Simulation summary

1. Mg2CdZnO4 in P4/mmm, +1.5% biaxial strain in the (001) plane: DFT-PBEsol (remark: without LO-TO splitting) top optical phonon 585 cm-1
2. AsBiO4 in I-4: MACE-MPA-0 (machine-learned potential) (remark: without LO-TO splitting) top optical phonon 790 cm-1
3. WZ AsIn, shear strain of +1.5% between the [1-100] and [11-20] directions: DFT (LDA) lowest optical phonon at the zone centre (negative if imaginary) 37.35 cm⁻¹
4. AgOScSe in I41md: MACE-MPA-0+D3(BJ) (machine-learned potential) (remark: without LO-TO splitting) top optical phonon 537 cm-1